DFT-r2SCAN predicts that CuHg5 (P4/mmm, tetragonal) has a cell volume per atom of 22.5 Å^3/atom.